First-principles data

pristine (111) facet of Pt, ordered monolayer of the phosphonic acid C7H9O3P (R-PO(OH)2 → RPO3H* + ½ H2, R = benzyl), 3.75 molecules per nm², 1 per cell / optB88-vdW on rev-vdW-DF2 geometries (remark: not checked against measurements; includes a rearrangement of the surface) / reaction energy per molecule relative to the uncoated surface and gas-phase molecules (negative = favorable): -1.51 eV
Ge, pair made of sulfur on a lattice site and carbon on a lattice site, at the measured lattice, charge +1, C3v symmetry, local vibrational mode: the 2nd highest of 2 / HSE06 / vibrational wavenumber in the harmonic approximation using a cell with 64 sites and a single k point: 332 cm⁻¹
Si(100)-2×1 fully covered by H-Si-Si-H dimers, one impact of a neutral 25 eV Kr atom, incident along the normal, on a line that passes 1.92 Å from Si 1.2 Å below the top and 0.14 Å from Si 2.5 Å below the top, slab at 0 K, depths below the host's highest atom, negative above it / r²SCAN molecular dynamics (remark: one trajectory, not a mean) / instantaneous separation r between the projectile and its nearest neighbour at 56.2 fs: 1.88 Å / instantaneous separation r between the projectile and its nearest neighbour at 58.4 fs: 1.88 Å / instantaneous separation r between the projectile and its nearest neighbour at 137.7 fs: 3.35 Å / instantaneous separation r between the projectile and its nearest neighbour at 256.5 fs: 2.74 Å / instantaneous separation r between the projectile and its nearest neighbour at 412.7 fs: 3.11 Å / instantaneous separation r between the projectile and its nearest neighbour at 538.1 fs: 2.98 Å
surface reaction CH3OH(ads) → CH2OH(ads) + H(ads) on Ir(211) precovered with 1.6 ethylcyclopentadienyl groups per nm², 1.82 nm² cell / rev-vdW-DF2 (remark: not checked against measurements) / reaction energy E_rxn, non-interacting separate adsorbates: -0.71 eV
ScAl3 (space group Pm-3m), Cl randomly substituted for Al, 5.8 per 100 lattice sites, or 8% of the Al sites, atoms at rest, averaged over directions / PBEsol + Kubo-Greenwood (remark: many defects may have changed form on relaxing) / residual resistivity ρ0: 98.9 μΩ·cm / ρ_res/c (c = defect concentration): 17 μΩ cm per % of sites
amorphous In-Ga oxide (In:Ga = 1:5), O atom (bonded to 3 Ga; 2.46 Å from the defect) at an O vacancy holding two H (charge 0; as two H on metals; the missing O was bonded to 3 Ga; nearest metals Ga at 2.0 Å, Ga at 2.1 Å, Ga at 2.5 Å, Ga at 3.4 Å and In at 3.5 Å) / r²SCAN (remark: such values missed their lab check; a learned potential made the glass) / ¹⁷O NMR quadrupolar coupling parameter C_Q: 5.02 MHz / ηQ: 0.88
baddeleyite (ZrO2), v_O-mediated F_O diffusion, path: the lowest for long-range travel within one plane, charge +1 / DD-r²SCAN (remark: a rival form or path lies close; not checked against measurements) / lowest principal value of the migration dipole tensor, P_saddle − ⟨P_ground⟩ with the ground state averaged over its orientations (positive when it dilates the lattice): -6.9 eV / intermediate principal value of the saddle-point elastic dipole tensor relative to the orientation-averaged ground state (positive = expansive): -0.7 eV / largest eigenvalue of ΔPij = Pij(saddle) − ⟨Pij(ground state)⟩ averaged over orientations (positive for lattice expansion): 4.6 eV
SiH2CH3 adsorbed on the I-precovered (5.6 nm⁻²), Si-terminated (112) surface of tetragonal MoSi2, 1.24 nm² cell / optB88-vdW//rev-vdW-DF2 (remark: the same calculation in rev-vdW-DF2 missed its lab check on clean surfaces; the layer rearranges into a higher form than its reference, and a lower one may exist; the search may have missed a lower arrangement of the layer) / E_form (ref. CH4(g), SiH4(g), H2(g)): 0.35 eV / adsorption energy penalty vs. the clean surface (positive = weaker binding): 1.01 eV
bixbyite Y2O3, iron-on-yttrium substitution, on the 8a site with 6 O neighbours at a mean 2.28 Å / DD-RSH-CAM (remark: this charge state isn't settled) / nearest-neighbour Fe–O distance, charge state +3: 1.91 Å / off-center displacement of Fe (charge state +3): 0.31 Å
GaN, pair made of a zinc-on-gallium substitution and a cadmium-on-gallium substitution, charge -1, spin 1/2, about C1 symmetry, nucleus: Ga with 4 N at 1.92 to 1.95 Å, 1.92 Å from the atom with the most spin / r²SCAN on HSE06 geometries (remark: the isotropic part lacks core polarization; in a test radical the isotropic part was over 25% off the all-electron value) / gallium-69 contact hyperfine constant: -77.7 MHz / axial hyperfine coupling constant b of ⁶⁹Ga (with A∥ = a + 2b): -2.05 MHz
AlMo3 (space group Pm-3n), chromium-on-molybdenum substitution / RPBE on r²SCAN geometries / local magnetic moment on Cr: 0 Bohr magnetons
SiH3Cl(ads) → SiH2Cl(ads) + H(ads) on Si-terminated NiSi2(111), PF3-precovered at 1.7 nm⁻², 1.15 nm² cell / RPBE//rev-vdW-DF2 (remark: not checked against measurements; an adsorbed state may be short-lived) / reaction energy E_rxn, non-interacting separate adsorbates: -0.79 eV
reaction in which H2O2 in water oxidizes the silicon–germanium bond of the SiGe model cluster SiH2(GeH3)-GeH3, no further explicit waters, etchant at 1 mol/L, one-step oxidation / DLPNO-CCSD(T)/CBS//B3LYP-D4 plus ωB97M-V/SMD solvation (remark: this method missed its lab check; another saddle is lower in this method; ωB97M-V's barriers for Ge and SiGe are far above those from measured etch rates) / ΔG‡ at 25 °C (maximum rise in G from the reactants or any prior minimum): 173.7 kJ mol⁻¹ / log10 k (Eyring, per bond, k in s⁻¹, 25 °C, 1 M etchant): -17.6
TiRu (space group Pm-3m), vacancy-mediated migration of osmium, on Ru's site, paired with a vacancy of Ru, rich limits set by the pure elements or spontaneous vacancies, ignoring other compounds / RPBE on r²SCAN geometries (remark: the same calculation in r2SCAN missed its lab check; diffusion in real samples may be far faster) / Q with thermal equilibrium vacancies (Ru-rich limit): 7.25 eV / Q with thermal equilibrium vacancies (Ti-rich limit): 5.77 eV
niobium-doped Ga2O3 in the α (R-3c) phase (Nb on 3.12% of Ga sites, 1.3×10²¹ Nb atoms per cm³), periodic array of neutral dopants, at the undoped r2SCAN lattice / r²SCAN (remark: not checked against measurements; dopant states pin the Fermi level, so the carrier count is an estimate) / SOC correction to EF − EC in a rigid-band model of the pristine host at equal electron density: 0.000 eV
Co (space group Fm-3m), free-standing 1 nm diameter [100] nanowire, 26 atoms per repeat, 300 K, current along the wire / PBEsol (remark: not checked against measurements; a lower magnetic state may have been missed) / ballistic conductance: 12.3 G₀ / G_ballistic/A: 1.23 ×10¹⁵ S/m² / area-normalized ballistic conductance relative to bulk: 0.703 / fraction of bulk conductivity at the same constant scattering time: 0.689 / G↑/(G↑ + G↓) in the ballistic limit (↑ = majority spin): 44 %
a-GaZnO (Ga:Zn = 1:5), O atom (of those within 4 Å) whose 1s level changes most at an O vacancy holding two H (charge 0) / HSE06 ΔSCF on r²SCAN geometries (remark: not checked against measurements; a learned potential made the glass; most sites include a lasting rearrangement of the glass) / average O 1s chemical shift from the mean oxygen binding energy in the defect-free film (8 sites): -0.37 eV / O 1s BE shift vs. the defect-free film's O mean (lowest of 8 sites): -0.99 eV / O 1s core-level shift (CLS) from the mean O 1s BE of the defect-free film, maximum across 8 sites: 0.65 eV / 1-standard-deviation spread of the O 1s XPS chemical shift over 8 sites: 0.58 eV / chemical shift of the O 1s binding energy with respect to its average in the defect-free film, averaged over the 3 O atoms bound to 1 Ga and 2 Zn: -0.38 eV / mean O 1s core-level binding-energy shift over the 3 sites bonded to 3 Zn (relative to the O mean in the defect-free film): -0.81 eV
OH-terminated m-HfO2(-111) (terminal OH: 2.3 nm⁻², bridging OH: 2.3 nm⁻²), surface Hf atom (bonded to 6 O, and to N of the adsorbate; 1.5 Å below the adsorbate-free surface's top heavy atom; one of 2 alike) beside the adsorbed product of the step O-H* + Ta(NtBu)(NEt2)3 → O-Ta(NtBu)(NEt2)2* + HNEt2, coverage 0.76 per nm² / r²SCAN ΔSCF on r²SCAN+rVV10 geometries (remark: its lab check passed, but had no case like this; its calibration, in a metal, may not carry over; the product may have lower forms; less sure for a transition metal in a compound) / Hf 4f7/2 binding energy (referenced to the vacuum level of the adsorbate-free surface, calibrated to one measured line): 21.20 eV
amorphous In-Ga oxide (In:Ga = 1:1), O atom (bonded to 3 In and 1 Ga at 1.85 to 2.49 Å), defect-free, quenched sample 5 / r²SCAN (remark: such values missed their lab check; a learned potential made the glass) / ¹⁷O NMR quadrupolar coupling parameter C_Q: 3.75 MHz / ηQ: 0.47
a-InGaO (In:Ga = 1:2), O atom (bonded to 3 Ga at 1.89 to 1.90 Å), defect-free, quenched sample 6 / HSE06 on r²SCAN geometries (remark: such values missed their lab check; a learned potential made the glass) / ¹⁷O NMR quadrupolar coupling parameter C_Q: 6.19 MHz
CuAu-type GaInAs2, rhenium-on-gallium substitution, net spin 1 μB at charge +1 and 0 μB at charge 0 / HSE06 (remark: such barriers missed their lab check, and real ones can be far lower) / classical e⁻ capture barrier (CCD curve crossing, q_initial = +1): 0.06 eV / Marcus barrier for electron capture in charge state +1: 0.07 eV / classical hole capture barrier at charge 0 from the configuration coordinate diagram: 0.45 eV / activation barrier for capture of a hole at charge 0, Marcus model: 0.40 eV
reaction Al(iPr-amd)I2* → Al(iPr-amd)I* + I* on Al/Cu-terminated η2-CuAl(001) (axes b < c < a), iPr-amd: N,N'-diisopropylacetamidinate / rev-vdW-DF2 (remark: this method puts whole depositions too far uphill) / reaction energy E_rxn, non-interacting separate adsorbates: -0.48 eV
GaAs, vanadium-on-gallium substitution, charge 0, spin 1, about Td symmetry, nucleus: V with 4 As at 2.47 Å, part of the defect and with the most spin / PBEsol on HSE06 geometries / integrated spin magnetization in the atom's Voronoi volume: 2.053 electrons
reaction Ru(CH3)Cp(CO)2* → Ru(CH3)(CO)2* + (Cp)* on Ru(0001) precovered with 6.3 CH3 per nm², 1.59 nm² cell / harmonic transition-state theory on RPBE//rev-vdW-DF2 (remark: the layer rearranges into a higher form than its reference, and a lower one may exist; the search may have missed a lower arrangement of the layer; a lower path may have been missed; only an estimate, as no saddle converged; may be too fast, as any rise to the separated fragments isn't counted; the reactant is unbound in this method, so this means little) / log10 of the rate constant of the forward reaction in s⁻¹ at 200 °C: -4.8 / log10 of the rate constant of the forward reaction in s⁻¹ at 300 °C: -1.6 / log10 of the rate constant of the forward reaction in s⁻¹ at 400 °C: 0.8